First-principles data

Compound; Case; Method; Remark; Result
Ga_As centre near the interface of HfO2-capped GaAs(110); IF 1, upper (110) GaAs face against HfO2, depth 7.3 Å in GaAs, NN: 4 Ga; HSE06; "one site in one model; this method missed its lab check"; "optical (vertical) defect level for charge -1 → -2, referenced to the valence band edge of GaAs 0.92 eV; ionic relaxation energy in charge state -2 after a vertical transition from charge state -1 0.25 eV; optical (vertical) defect level for charge -2 → -1, referenced to the valence band edge of GaAs 0.45 eV; ionic relaxation energy in charge state -1 after a vertical transition from charge state -2 0.22 eV; mass-weighted distortion ΔQ (-1/-2) 3.1 amu^½ Å"
As monovacancy near the interface of Al2O3-capped, Ga-terminated GaAs(001); 1.7 Å from interface 1 toward the GaAs bulk, top cation-terminated (001) GaAs/Al2O3 boundary, bonds to 4 Ga; HSE06; "one site in one model; a metastable level; the defect moves or rebonds away from this site; this method missed its lab check; includes rebonding"; "optical (vertical) defect level for charge -2 → -3, referenced to the valence band edge of GaAs 0.80 eV; ionic relaxation energy in charge state -3 after a vertical transition from charge state -2 0.20 eV; optical (vertical) defect level for charge -3 → -2, referenced to the valence band edge of GaAs 0.41 eV; ionic relaxation energy in charge state -2 after a vertical transition from charge state -3 0.19 eV; mass-weighted distortion ΔQ (-2/-3) 9.1 amu^½ Å"